At the r2SCAN level, Sc4GeS2 [Pnma] shows a mean interband contribution to Im ε between 800 and 2500 nm of 30.6, an average C_abs/V of a small sphere in water (λ = 700–1350 nm) of 8.4 μm² per μm³ and an average C_abs/V of a small sphere in water (λ = 400–700 nm) of 20.1 μm² per μm³.

According to r2SCAN, Nb4GeC2 [Cmcm] has a mean interband contribution to Im ε between 800 and 2500 nm of 46.7, an average C_abs/V of a small sphere in water (λ = 700–1350 nm) of 4.1 μm² per μm³ and an average C_abs/V of a small sphere in water (λ = 400–700 nm) of 13.6 μm² per μm³.

According to r2SCAN, Zr3Cu3Sn3H2 [P-62m] has a mean interband contribution to Im ε between 800 and 2500 nm of 31.7, an average C_abs/V of a small sphere in water (λ = 700–1350 nm) of 5.4 μm² per μm³ and an average C_abs/V of a small sphere in water (λ = 400–700 nm) of 12.5 μm² per μm³.

At the r2SCAN level, orthorhombic Sc3IrZn2 [Cmmm] shows a mean interband contribution to Im ε between 800 and 2500 nm of 26.9, an average C_abs/V of a small sphere in water (λ = 700–1350 nm) of 6.7 μm² per μm³ and an average C_abs/V of a small sphere in water (λ = 400–700 nm) of 17.8 μm² per μm³.

At the r2SCAN+rVV10 level, Fe3Co7 [P4/mmm] shows a mean interband contribution to Im ε between 800 and 2500 nm of 25.0, an average C_abs/V of a small sphere in water (λ = 700–1350 nm) of 6.0 μm² per μm³ and an average C_abs/V of a small sphere in water (λ = 400–700 nm) of 14.4 μm² per μm³.

At the r2SCAN level, Sc3Cu [Pnma] shows a mean interband contribution to Im ε between 800 and 2500 nm of 31.5, an average C_abs/V of a small sphere in water (λ = 700–1350 nm) of 4.6 μm² per μm³ and an average C_abs/V of a small sphere in water (λ = 400–700 nm) of 18.6 μm² per μm³.

At the r2SCAN level, SrScPt [P4/nmm] shows a mean interband contribution to Im ε between 800 and 2500 nm of 21.5, an average C_abs/V of a small sphere in water (λ = 700–1350 nm) of 6.4 μm² per μm³ and an average C_abs/V of a small sphere in water (λ = 400–700 nm) of 29.5 μm² per μm³.

According to r2SCAN, full-Heusler ScAu2Al has a mean interband contribution to Im ε between 800 and 2500 nm of 26.1, an average C_abs/V of a small sphere in water (λ = 700–1350 nm) of 4.5 μm² per μm³ and an average C_abs/V of a small sphere in water (λ = 400–700 nm) of 22.9 μm² per μm³.

At the r2SCAN level, orthorhombic TbCu6Al6 [Immm] shows a mean interband contribution to Im ε between 800 and 2500 nm of 32.8, an average C_abs/V of a small sphere in water (λ = 700–1350 nm) of 5.0 μm² per μm³ and an average C_abs/V of a small sphere in water (λ = 400–700 nm) of 13.8 μm² per μm³.

According to r2SCAN, cubic Zr4Os2N [Fd-3m] has a mean interband contribution to Im ε between 800 and 2500 nm of 41.4, an average C_abs/V of a small sphere in water (λ = 700–1350 nm) of 3.7 μm² per μm³ and an average C_abs/V of a small sphere in water (λ = 400–700 nm) of 12.2 μm² per μm³.

According to r2SCAN, orthorhombic Ba2ScAs2 [Ibam] has a mean interband contribution to Im ε between 800 and 2500 nm of 7.0, an average C_abs/V of a small sphere in water (λ = 700–1350 nm) of 7.6 μm² per μm³ and an average C_abs/V of a small sphere in water (λ = 400–700 nm) of 7.1 μm² per μm³.

According to r2SCAN, La3Rh7Pd2 [R-3m] has a mean interband contribution to Im ε between 800 and 2500 nm of 54.2, an average C_abs/V of a small sphere in water (λ = 700–1350 nm) of 3.7 μm² per μm³ and an average C_abs/V of a small sphere in water (λ = 400–700 nm) of 13.0 μm² per μm³.

At the r2SCAN level, rhombohedral Zr8C3N2 [R-3m] shows a mean interband contribution to Im ε between 800 and 2500 nm of 33.0, an average C_abs/V of a small sphere in water (λ = 700–1350 nm) of 5.78 μm² per μm³ and an average C_abs/V of a small sphere in water (λ = 400–700 nm) of 20.3 μm² per μm³.

At the r2SCAN level, orthorhombic Mn5Al [Cmmm] shows a mean interband contribution to Im ε between 800 and 2500 nm of 36.6, an average C_abs/V of a small sphere in water (λ = 700–1350 nm) of 5.3 μm² per μm³ and an average C_abs/V of a small sphere in water (λ = 400–700 nm) of 15.8 μm² per μm³.

At the r2SCAN level, 413 MAX phase AlTi4N3 shows a mean interband contribution to Im ε between 800 and 2500 nm of 46.7, an average C_abs/V of a small sphere in water (λ = 700–1350 nm) of 3.7 μm² per μm³ and an average C_abs/V of a small sphere in water (λ = 400–700 nm) of 19.2 μm² per μm³.

At the r2SCAN level, Ti2NbBi [P42/mmc] shows a mean interband contribution to Im ε between 800 and 2500 nm of 42.9, an average C_abs/V of a small sphere in water (λ = 700–1350 nm) of 4.59 μm² per μm³ and an average C_abs/V of a small sphere in water (λ = 400–700 nm) of 13.6 μm² per μm³.

According to r2SCAN, trigonal Ta4MoFe [P-3m1] has a mean interband contribution to Im ε between 800 and 2500 nm of 67.5, an average C_abs/V of a small sphere in water (λ = 700–1350 nm) of 3.3 μm² per μm³ and an average C_abs/V of a small sphere in water (λ = 400–700 nm) of 12.5 μm² per μm³.

At the r2SCAN level, rhombohedral Sr3YIr8 [R3m] shows a mean interband contribution to Im ε between 800 and 2500 nm of 52.8, an average C_abs/V of a small sphere in water (λ = 700–1350 nm) of 2.4 μm² per μm³ and an average C_abs/V of a small sphere in water (λ = 400–700 nm) of 13.1 μm² per μm³.

According to r2SCAN, ZrCu5 [F-43m] has a mean interband contribution to Im ε between 800 and 2500 nm of 47.1, an average C_abs/V of a small sphere in water (λ = 700–1350 nm) of 4.2 μm² per μm³ and an average C_abs/V of a small sphere in water (λ = 400–700 nm) of 16.3 μm² per μm³.

At the r2SCAN level, orthorhombic Mg2Pd6P [Immm] shows a mean interband contribution to Im ε between 800 and 2500 nm of 41.7, an average C_abs/V of a small sphere in water (λ = 700–1350 nm) of 5.1 μm² per μm³ and an average C_abs/V of a small sphere in water (λ = 400–700 nm) of 23.5 μm² per μm³.

At the r2SCAN level, monoclinic HfNi2B2 [C2/c] shows a mean interband contribution to Im ε between 800 and 2500 nm of 40.4, an average C_abs/V of a small sphere in water (λ = 700–1350 nm) of 4.7 μm² per μm³ and an average C_abs/V of a small sphere in water (λ = 400–700 nm) of 17.9 μm² per μm³.

According to r2SCAN, orthorhombic Ca2Pd2Bi [Fdd2] has a mean interband contribution to Im ε between 800 and 2500 nm of 28.6, an average C_abs/V of a small sphere in water (λ = 700–1350 nm) of 7.0 μm² per μm³ and an average C_abs/V of a small sphere in water (λ = 400–700 nm) of 23.0 μm² per μm³.

According to r2SCAN, monoclinic PdTe5 [P2/m] has a mean interband contribution to Im ε between 800 and 2500 nm of 58.9, an average C_abs/V of a small sphere in water (λ = 700–1350 nm) of 2.3 μm² per μm³ and an average C_abs/V of a small sphere in water (λ = 400–700 nm) of 13.8 μm² per μm³.

At the r2SCAN level, L21 Co2TiSi shows a mean interband contribution to Im ε between 800 and 2500 nm of 9.1, an average C_abs/V of a small sphere in water (λ = 700–1350 nm) of 3.02 μm² per μm³ and an average C_abs/V of a small sphere in water (λ = 400–700 nm) of 4.0 μm² per μm³.

According to r2SCAN, monoclinic Li3Ni4TiO8 [C2/m] has a mean interband contribution to Im ε between 800 and 2500 nm of 2.4, an average C_abs/V of a small sphere in water (λ = 700–1350 nm) of 3.7 μm² per μm³ and an average C_abs/V of a small sphere in water (λ = 400–700 nm) of 3.9 μm² per μm³.

According to r2SCAN, hexagonal MnPtGa has a mean interband contribution to Im ε between 800 and 2500 nm of 17.3, an average C_abs/V of a small sphere in water (λ = 700–1350 nm) of 6.9 μm² per μm³ and an average C_abs/V of a small sphere in water (λ = 400–700 nm) of 20.6 μm² per μm³.

According to r2SCAN, Ta2Ni3Si Laves phase has a mean interband contribution to Im ε between 800 and 2500 nm of 41.9, an average C_abs/V of a small sphere in water (λ = 700–1350 nm) of 3.8 μm² per μm³ and an average C_abs/V of a small sphere in water (λ = 400–700 nm) of 13.1 μm² per μm³.

According to r2SCAN, ε-Fe2N-type tungsten hemicarbide has a mean interband contribution to Im ε between 800 and 2500 nm of 48.1, an average C_abs/V of a small sphere in water (λ = 700–1350 nm) of 5.1 μm² per μm³ and an average C_abs/V of a small sphere in water (λ = 400–700 nm) of 12.4 μm² per μm³.

At the r2SCAN level, rhombohedral La2Pd15Au2 [R-3m] shows a mean interband contribution to Im ε between 800 and 2500 nm of 41.7, an average C_abs/V of a small sphere in water (λ = 700–1350 nm) of 5.4 μm² per μm³ and an average C_abs/V of a small sphere in water (λ = 400–700 nm) of 15.9 μm² per μm³.

At the r2SCAN+rVV10 level, rhombohedral In3Se2 [R-3m] shows a mean interband contribution to Im ε between 800 and 2500 nm of 17.1, an average C_abs/V of a small sphere in water (λ = 700–1350 nm) of 7.28 μm² per μm³ and an average C_abs/V of a small sphere in water (λ = 400–700 nm) of 10.8 μm² per μm³.

At the r2SCAN level, orthorhombic TaMn2B4 [Immm] shows a mean interband contribution to Im ε between 800 and 2500 nm of 33.4, an average C_abs/V of a small sphere in water (λ = 700–1350 nm) of 4.4 μm² per μm³ and an average C_abs/V of a small sphere in water (λ = 400–700 nm) of 14.0 μm² per μm³.

At the r2SCAN level, rhombohedral Sr2CuGa [R3m] shows a mean interband contribution to Im ε between 800 and 2500 nm of 32.5, an average C_abs/V of a small sphere in water (λ = 700–1350 nm) of 7.8 μm² per μm³ and an average C_abs/V of a small sphere in water (λ = 400–700 nm) of 52.0 μm² per μm³.